Computed values

Ni2La5Sb in Fmmm, Sn incorporated on the Sb sublattice (Sn_Sb), 1/4 substitution
functional: DFT-PBEsol
substitutional energy: 0.62 eV